Calculated properties

r²SCAN gives Ba2VN3 (barium vanadium nitride) [Cmce] a crystal density of 5.51 g/cm^3, an energy relative to competing phases of -181 meV/atom and a crystal binding energy relative to isolated atoms of 5.14 eV per atom.
r²SCAN+U gives Hg3VO4 (mercury vanadium oxide) [P-3] a crystal density of 4.12 g/cm^3 and an energy relative to competing phases of 30 meV/atom.
r²SCAN predicts that Zn3BeSe4 (zinc beryllium selenide) [I-42m] has a crystal density of 5.10 g/cm^3, an energy relative to competing phases of 10 meV/atom and a crystal binding energy relative to isolated atoms of 3.15 eV per atom.
r²SCAN predicts that SrRh2O4 (strontium rhodium oxide) [P21/m] has a crystal density of 6.34 g/cm^3, an energy relative to competing phases of -34 meV/atom and a crystal binding energy relative to isolated atoms of 5.03 eV per atom.
r²SCAN gives TmGeO [P63mc] a crystal density of 8.43 g/cm^3 and an energy relative to competing phases of 32 meV/atom.
r²SCAN predicts that MoRe5B2 (molybdenum rhenium boride) [Amm2] has a crystal density of 17.53 g/cm^3, an energy relative to competing phases of 7 meV/atom, a crystal binding energy relative to isolated atoms of 7.21 eV per atom and a D(EF) of 0.55 per eV per atom.
r²SCAN gives Ga4Ge3O12 [C2/m] a crystal density of 5.89 g/cm^3, an energy relative to competing phases of 11 meV/atom and a crystal binding energy relative to isolated atoms of 4.95 eV per atom.
r²SCAN+U predicts that KTl3Cu4O4 (potassium thallium copper oxide) [C2] has a crystal density of 7.00 g/cm^3 and an energy relative to competing phases of 15 meV/atom.
r²SCAN gives GaMg2AsN4 [I-4] a crystal density of 4.39 g/cm^3, an energy relative to competing phases of 12 meV/atom and a crystal binding energy relative to isolated atoms of 4.18 eV per atom.
r²SCAN predicts that LiGeAsO5 [C2/m] has a crystal density of 4.55 g/cm^3, an energy relative to competing phases of 116 meV/atom and a crystal binding energy relative to isolated atoms of 4.45 eV per atom.
r²SCAN+rVV10 predicts that stannous sulfate [P21/m] has a crystal density of 4.09 g/cm^3 and a crystal binding energy relative to isolated atoms of 4.49 eV per atom. In the lab, SnSO4 (Pnma) shows a density of 4.15 g/cm³.
r²SCAN predicts that AlGaAuCuTe4 [I-4] has a crystal density of 6.28 g/cm^3, an energy relative to competing phases of 36 meV/atom and a crystal binding energy relative to isolated atoms of 3.18 eV per atom.